Relaxed structures from a DFT study of As on In's site at the In core of the 90° Shockley partial in InP (F-43m)

They can include metastable forms and reference structures, such as a clean host or a free molecule. Learned potentials proposed many of the starting structures, and made any amorphous part.

The defect in the dipole's cell (AsIn287P288, charge +3, net moment 1 μB), relaxed in r2SCAN:
576
Lattice="20.4103 -20.5032 0.021 22.9027 20.5032 -0.0398 0 0 16.707" pbc="T T T"
In 23.592 -16.638 0.014
P 11.416 -10.671 0.02
In 21.085 -9.818 0.005
P 21.138 -7.261 0.006
P 28.305 -7.271 0.001
In 23.55 -6.403 0.003
In 30.704 -6.43 0.024
P 30.783 -3.867 0.009
P 37.695 -3.928 -0.003
P 16.485 -3.844 -0.001
P 23.696 -3.843 -0.001
In 18.935 -2.988 0.003
In 26.102 -2.961 -0.008
P 19.327 -0.449 0.006
P 36.874 2.936 -0.01
P 22.062 2.986 -0.006
P 14.998 3.104 -0.007
In 17.384 3.907 0.001
In 24.484 3.864 -0.011
P 17.438 6.446 0.007
P 24.594 6.42 -0.006
P 31.879 6.359 0.035
In 34.302 7.244 -0.01
In 12.667 7.274 -0.016
In 19.835 7.285 -0.004
In 27.016 7.263 -0.002
P 12.651 9.805 -0.011
P 19.842 9.835 0.002
P 27.051 9.828 -0.009
In 15.048 10.637 0.035
In 22.238 10.695 -0.012
In 29.469 10.677 0.001
P 29.439 13.249 -0.022
P 22.187 13.254 -0.02
In 17.395 14.028 -0.005
In 24.59 14.104 -0.027
In 31.862 3.778 0.11
P 15.008 13.181 0.089
In 14.56 0.595 0.209
In 33.186 -3.087 0.289
P 33.934 -0.615 0.901
In 12.049 0.628 1.446
P 36.008 -0.63 1.739
P 12.748 -3.717 1.949
In 12.67 -6.311 2.037
P 30.046 -0.499 2.005
In 25.379 0.444 1.992
In 40.867 0.449 2.024
P 11.434 3.055 2.015
In 6.738 3.905 2.045
In 9.064 7.303 2.042
In 23.231 17.512 2.041
P 22.879 20.063 2.019
P 17.625 -17.508 2.082
In 20.028 -16.645 2.088
P 19.913 -14.093 2.088
P 27.09 -14.063 2.074
In 15.023 -13.268 2.096
In 22.312 -13.231 2.089
P 15.034 -10.687 2.093
P 22.287 -10.68 2.087
P 29.451 -10.67 2.082
In 31.863 -9.887 2.092
In 10.209 -9.771 2.109
In 17.461 -9.826 2.095
In 24.689 -9.831 2.084
P 31.847 -7.355 2.095
P 17.518 -7.259 2.101
P 24.726 -7.277 2.085
P 10.226 -7.174 2.091
In 19.947 -6.406 2.096
In 27.122 -6.423 2.085
P 27.228 -3.867 2.076
P 5.22 -3.825 2.095
P 20.099 -3.846 2.102
In 36.516 -3.142 2.1
In 7.638 -2.953 2.12
In 22.528 -2.974 2.085
In 29.623 -3.04 2.093
In 15.284 -2.944 2.066
P 7.233 -0.396 2.147
P 22.933 -0.432 2.061
In 4.762 0.443 2.098
In 18.25 0.432 2.127
P 4.387 2.982 2.067
P 18.496 2.983 2.091
P 25.702 2.991 2.063
In 35.538 3.718 2.077
In 28.158 3.822 2.071
In 20.898 3.855 2.087
In 13.8 3.972 2.051
P 35.503 6.317 2.067
P 20.999 6.41 2.087
P 28.237 6.391 2.079
P 13.846 6.493 2.088
In 30.671 7.234 2.128
In 16.258 7.278 2.097
In 23.402 7.279 2.084
P 16.249 9.817 2.117
P 23.433 9.838 2.08
P 30.701 9.82 2.09
In 18.643 10.669 2.093
In 25.843 10.691 2.078
P 18.59 13.22 2.092
P 25.808 13.256 2.066
In 20.976 14.088 2.072
In 28.221 14.11 2.071
P 20.846 16.646 2.052
In 34.228 -6.534 2.224
P 15.855 -0.444 2.151
P 33.029 2.884 2.248
P 34.167 -3.998 2.411
In 32.349 0.415 2.649
P 12.184 -0.405 3.863
P 39.582 -0.435 4.043
In 28.824 0.426 4.038
In 37.091 0.428 3.984
In 11.6 -2.911 4.096
P 26.437 -0.443 4.132
In 1.143 0.438 4.139
P 14.909 2.983 4.126
P 36.849 2.97 4.144
P 7.911 3.112 4.148
In 39.285 3.84 4.123
In 10.297 3.969 4.106
P 10.264 6.494 4.126
P 24.442 16.646 4.135
In 19.644 17.528 4.128
P 21.228 -17.518 4.174
In 23.612 -16.643 4.176
P 16.275 -14.104 4.176
P 23.505 -14.098 4.177
In 18.693 -13.245 4.175
In 25.894 -13.241 4.176
P 11.414 -10.677 4.191
P 18.678 -10.687 4.176
P 25.858 -10.699 4.177
In 28.25 -9.86 4.173
In 13.829 -9.775 4.171
In 21.09 -9.828 4.177
P 21.142 -7.273 4.177
P 28.25 -7.325 4.177
P 13.86 -7.185 4.153
In 30.663 -6.587 4.189
In 16.314 -6.375 4.184
In 23.552 -6.415 4.175
In 9.019 -6.272 4.186
P 30.641 -4.067 4.166
P 23.69 -3.858 4.17
P 37.71 -3.9 4.201
P 16.431 -3.808 4.194
P 9.045 -3.653 4.184
In 3.938 -3.004 4.175
In 18.904 -2.971 4.183
In 26.094 -2.99 4.164
P 3.562 -0.453 4.152
P 19.343 -0.437 4.24
In 14.648 0.427 4.21
In 21.783 0.436 4.179
P 29.351 2.946 4.183
P 22.079 2.985 4.168
In 17.315 3.84 4.17
In 24.5 3.855 4.156
P 17.405 6.394 4.185
P 24.609 6.417 4.165
P 31.873 6.351 4.24
In 34.302 7.234 4.16
In 12.664 7.309 4.175
In 19.806 7.253 4.175
In 27.029 7.274 4.164
P 12.645 9.839 4.178
P 19.828 9.807 4.178
P 27.073 9.845 4.162
In 15.058 10.625 4.214
In 22.224 10.676 4.17
In 29.494 10.716 4.171
P 22.175 13.235 4.161
P 29.5 13.304 4.153
In 17.399 14.048 4.187
In 24.575 14.087 4.153
In 8.257 0.604 4.302
In 31.844 3.77 4.331
P 15.03 13.16 4.265
In 32.926 -3.121 4.49
P 32.248 -0.634 5.127
In 10.951 0.627 5.807
P 30.169 -0.632 5.95
P 36.124 -0.501 6.127
In 40.822 0.436 6.137
In 29.584 -3.127 6.241
In 25.349 0.458 6.248
P 4.386 2.992 6.245
P 11.428 3.082 6.196
In 13.85 3.883 6.236
In 28.123 3.852 6.244
P 13.836 6.427 6.247
P 35.553 6.404 6.248
In 9.067 7.298 6.222
In 25.843 10.678 6.25
P 25.803 13.242 6.239
In 20.974 14.094 6.246
In 28.215 14.092 6.235
P 20.839 16.653 6.221
In 23.224 17.519 6.22
P 22.863 20.071 6.178
P 17.599 -17.517 6.256
In 20.009 -16.655 6.257
P 19.901 -14.101 6.267
P 27.091 -14.067 6.274
In 15.066 -13.223 6.263
In 22.303 -13.24 6.265
P 15.05 -10.654 6.254
P 22.278 -10.688 6.269
P 29.453 -10.67 6.263
In 31.858 -9.864 6.291
In 10.211 -9.776 6.279
In 17.477 -9.817 6.261
In 24.681 -9.841 6.271
P 17.531 -7.257 6.257
P 24.712 -7.289 6.27
P 31.847 -7.33 6.301
P 10.225 -7.179 6.278
In 27.111 -6.452 6.271
In 19.956 -6.405 6.263
In 12.667 -6.315 6.261
P 20.106 -3.85 6.259
P 27.191 -3.9 6.265
P 5.207 -3.847 6.255
P 12.735 -3.718 6.262
In 7.622 -2.968 6.257
In 22.533 -2.982 6.259
In 36.509 -3.048 6.272
In 15.25 -2.924 6.3
P 7.064 -0.443 6.329
P 22.937 -0.441 6.267
In 4.659 0.448 6.251
In 18.105 0.436 6.306
P 18.477 2.978 6.26
P 25.682 3.001 6.255
In 20.891 3.843 6.252
In 35.633 3.843 6.273
In 6.748 3.899 6.261
P 20.996 6.401 6.261
P 28.227 6.413 6.261
In 16.239 7.258 6.275
In 23.402 7.267 6.252
In 30.658 7.26 6.305
P 16.243 9.802 6.3
P 23.432 9.828 6.255
P 30.696 9.838 6.267
In 18.639 10.652 6.266
P 18.596 13.202 6.265
In 34.24 -6.523 6.368
P 15.625 -0.38 6.407
P 33.215 2.94 6.428
P 34.192 -3.982 6.485
In 33.843 0.464 6.818
P 10.532 -0.474 8.087
In 29.123 0.435 8.192
In 37.359 0.403 8.161
P 21.213 -17.521 8.347
In 23.591 -16.639 8.339
P 13.892 -7.227 8.328
In 16.337 -6.404 8.349
P 16.485 -3.846 8.342
In 3.966 -2.988 8.347
In 11.288 -2.957 8.268
In 26.102 -2.961 8.345
P 39.748 -0.455 8.266
P 26.633 -0.433 8.263
In 1.121 0.433 8.33
In 21.749 0.439 8.334
P 36.874 2.935 8.341
P 7.943 2.996 8.329
P 22.063 2.986 8.346
P 29.385 2.976 8.311
P 15.005 3.105 8.346
In 10.289 3.95 8.293
In 24.484 3.864 8.342
In 39.283 3.854 8.317
P 24.595 6.419 8.348
P 10.256 6.473 8.307
In 34.302 7.245 8.342
In 12.666 7.272 8.332
P 12.65 9.804 8.343
P 27.051 9.827 8.345
In 22.238 10.694 8.343
P 29.439 13.247 8.334
P 22.186 13.253 8.336
In 17.394 14.028 8.349
In 24.588 14.102 8.328
P 24.462 16.664 8.31
In 19.639 17.492 8.317
P 16.275 -14.091 8.356
P 23.509 -14.091 8.354
In 18.691 -13.234 8.354
In 25.902 -13.23 8.364
P 11.415 -10.671 8.37
P 18.673 -10.675 8.355
P 25.882 -10.682 8.362
In 13.839 -9.804 8.35
In 21.085 -9.818 8.354
In 28.278 -9.823 8.354
P 21.138 -7.261 8.357
P 28.305 -7.273 8.36
In 8.946 -6.381 8.372
In 23.549 -6.402 8.356
In 30.704 -6.431 8.38
P 30.782 -3.867 8.364
P 37.695 -3.929 8.35
P 8.853 -3.806 8.378
P 23.695 -3.842 8.352
In 18.935 -2.987 8.352
P 3.579 -0.437 8.377
P 19.331 -0.449 8.353
In 8.189 0.453 8.444
In 17.389 3.909 8.354
P 17.439 6.447 8.363
P 31.879 6.359 8.389
In 19.836 7.286 8.352
In 27.016 7.263 8.352
P 19.841 9.835 8.358
In 15.048 10.637 8.388
In 29.469 10.676 8.358
P 15.007 13.181 8.443
In 31.862 3.778 8.463
In 33.185 -3.087 8.642
In 14.578 0.595 8.555
P 33.934 -0.615 9.252
In 12.07 0.633 9.776
P 36.008 -0.631 10.09
P 12.763 -3.718 10.294
In 25.379 0.445 10.346
P 11.441 3.05 10.347
P 17.618 -17.508 10.434
In 20.018 -16.64 10.435
P 19.905 -14.09 10.44
In 15.023 -13.269 10.446
In 22.302 -13.226 10.435
P 15.034 -10.687 10.443
P 22.282 -10.676 10.439
P 29.448 -10.691 10.441
In 31.858 -9.898 10.446
In 17.461 -9.826 10.446
In 24.684 -9.825 10.442
P 31.844 -7.364 10.45
P 24.723 -7.273 10.442
P 10.238 -7.185 10.447
In 19.946 -6.405 10.447
In 27.121 -6.422 10.441
In 12.678 -6.312 10.389
P 27.226 -3.866 10.431
In 22.526 -2.972 10.436
In 29.622 -3.04 10.447
In 15.298 -2.95 10.414
P 30.045 -0.499 10.359
P 22.932 -0.43 10.414
In 40.845 0.448 10.376
P 4.354 3.004 10.423
P 18.501 2.983 10.444
P 25.702 2.992 10.417
In 35.538 3.717 10.429
In 6.726 3.847 10.381
In 28.158 3.823 10.426
In 20.902 3.857 10.441
In 13.808 3.97 10.404
P 35.504 6.316 10.418
P 21.003 6.412 10.441
P 28.238 6.392 10.434
P 13.842 6.489 10.439
In 9.063 7.28 10.397
In 23.406 7.283 10.438
P 23.439 9.844 10.434
P 30.703 9.82 10.447
In 18.639 10.667 10.449
In 25.849 10.701 10.431
P 18.587 13.217 10.447
P 25.82 13.27 10.421
In 20.972 14.086 10.428
In 28.234 14.13 10.422
P 20.841 16.643 10.407
In 23.224 17.51 10.395
P 22.85 20.059 10.371
P 27.096 -14.114 10.452
In 10.214 -9.781 10.464
P 17.518 -7.258 10.452
P 5.239 -3.791 10.453
P 20.098 -3.845 10.452
In 36.514 -3.144 10.454
In 7.668 -2.938 10.524
P 15.878 -0.452 10.493
In 18.266 0.431 10.477
In 4.682 0.475 10.49
In 30.672 7.234 10.483
In 16.254 7.277 10.452
P 16.245 9.815 10.472
In 34.224 -6.538 10.578
P 33.029 2.883 10.601
P 7.184 -0.329 10.71
P 34.165 -4.002 10.764
In 32.349 0.414 11.002
P 12.21 -0.406 12.205
In 37.082 0.426 12.338
In 11.649 -2.912 12.45
P 39.57 -0.438 12.399
In 28.823 0.426 12.392
In 10.27 3.876 12.432
P 21.207 -17.512 12.527
In 23.581 -16.618 12.529
P 16.271 -14.103 12.529
P 23.49 -14.081 12.53
In 18.687 -13.243 12.528
In 25.886 -13.248 12.525
P 11.419 -10.684 12.545
P 18.674 -10.685 12.53
P 25.856 -10.705 12.529
In 28.248 -9.866 12.526
In 13.833 -9.78 12.523
In 21.086 -9.827 12.53
P 21.139 -7.27 12.53
P 28.249 -7.331 12.531
P 13.867 -7.19 12.505
In 30.661 -6.591 12.542
In 16.319 -6.376 12.538
In 23.547 -6.408 12.528
In 9.032 -6.29 12.541
P 30.64 -4.07 12.52
P 23.686 -3.852 12.523
P 16.438 -3.81 12.549
P 9.096 -3.663 12.538
In 3.932 -3 12.529
In 18.909 -2.971 12.537
In 26.091 -2.988 12.517
P 3.493 -0.46 12.511
P 26.435 -0.441 12.486
In 1.088 0.443 12.495
In 14.676 0.413 12.546
In 21.785 0.437 12.535
P 7.872 2.914 12.516
P 29.351 2.946 12.536
P 14.913 2.976 12.478
P 22.081 2.987 12.523
P 36.846 2.969 12.498
In 17.319 3.838 12.523
In 39.281 3.84 12.477
In 24.502 3.858 12.51
P 10.233 6.415 12.481
P 17.405 6.392 12.538
P 24.612 6.421 12.519
In 34.305 7.228 12.513
In 12.636 7.27 12.524
In 19.807 7.252 12.529
In 27.031 7.279 12.518
P 12.628 9.806 12.531
P 19.828 9.806 12.531
P 27.077 9.852 12.515
In 22.225 10.676 12.523
In 29.497 10.724 12.525
P 22.177 13.235 12.514
P 29.506 13.316 12.506
In 17.39 14.04 12.541
In 24.576 14.088 12.506
P 24.439 16.646 12.488
In 19.636 17.524 12.482
P 37.703 -3.908 12.555
P 19.346 -0.436 12.598
As 8.318 0.585 12.614
P 31.875 6.349 12.594
In 15.041 10.607 12.566
P 15.021 13.146 12.619
In 31.845 3.768 12.684
In 32.925 -3.124 12.843
P 32.249 -0.636 13.48
P 30.17 -0.633 14.302
In 11.26 0.618 14.261
P 7.077 -0.326 14.42
P 36.125 -0.503 14.486
In 40.806 0.435 14.496
P 22.843 20.069 14.541
P 17.593 -17.516 14.611
In 20.001 -16.652 14.618
P 19.894 -14.099 14.622
P 27.094 -14.103 14.603
In 15.066 -13.224 14.62
In 22.293 -13.235 14.625
P 15.051 -10.656 14.61
P 22.274 -10.684 14.623
P 29.45 -10.688 14.612
In 31.853 -9.874 14.643
In 10.215 -9.785 14.633
In 17.477 -9.817 14.618
In 24.675 -9.834 14.617
P 17.531 -7.256 14.614
P 24.709 -7.284 14.62
P 10.235 -7.189 14.631
In 19.956 -6.405 14.619
In 27.109 -6.45 14.622
In 12.677 -6.326 14.614
P 27.19 -3.899 14.617
P 5.235 -3.801 14.605
P 20.106 -3.85 14.616
P 12.754 -3.729 14.619
In 29.583 -3.127 14.594
In 22.532 -2.98 14.615
In 36.506 -3.05 14.627
In 7.656 -2.923 14.553
P 22.936 -0.44 14.624
In 4.62 0.481 14.559
In 25.348 0.459 14.603
P 4.352 3.014 14.595
P 18.478 2.978 14.615
P 25.682 3.002 14.609
P 11.422 3.096 14.555
In 20.892 3.844 14.607
In 35.633 3.842 14.629
In 6.724 3.862 14.631
In 13.863 3.891 14.584
In 28.123 3.853 14.598
P 13.831 6.429 14.6
P 21 6.404 14.614
P 28.227 6.414 14.614
P 35.553 6.403 14.605
In 9.065 7.279 14.574
In 16.238 7.257 14.626
In 23.406 7.272 14.606
P 23.439 9.835 14.608
P 30.698 9.838 14.619
In 18.636 10.65 14.618
In 25.851 10.692 14.604
P 18.593 13.2 14.618
P 25.819 13.261 14.591
In 20.971 14.092 14.598
In 28.232 14.123 14.59
P 20.835 16.652 14.574
In 23.219 17.519 14.573
P 31.844 -7.339 14.653
In 34.236 -6.528 14.721
In 15.264 -2.924 14.658
In 18.106 0.437 14.665
In 30.658 7.26 14.657
P 16.239 9.799 14.652
P 34.19 -3.986 14.839
P 15.623 -0.378 14.766
P 33.215 2.938 14.782
In 33.843 0.462 15.173
P 10.536 -0.488 16.406
In 29.123 0.435 16.545
In 37.358 0.404 16.52
In 11.292 -2.981 16.614
P 39.748 -0.455 16.63
P 26.634 -0.434 16.616
In 8.183 0.472 16.65
P 21.215 -17.522 16.702
P 16.275 -14.09 16.713
P 23.509 -14.09 16.707
In 18.691 -13.234 16.714
In 25.899 -13.225 16.693
P 18.673 -10.675 16.712
P 25.881 -10.677 16.698
In 13.84 -9.806 16.706
In 28.278 -9.821 16.7
P 13.893 -7.229 16.687
In 8.944 -6.379 16.709
In 16.337 -6.403 16.707
P 8.849 -3.801 16.691
In 3.967 -2.984 16.704
P 3.601 -0.431 16.7
In 1.137 0.432 16.674
In 21.746 0.439 16.691
P 7.937 3.012 16.683
P 29.386 2.976 16.664
In 39.284 3.854 16.675
In 10.286 3.952 16.672
P 10.258 6.474 16.663
P 24.464 16.666 16.658
In 19.639 17.493 16.671
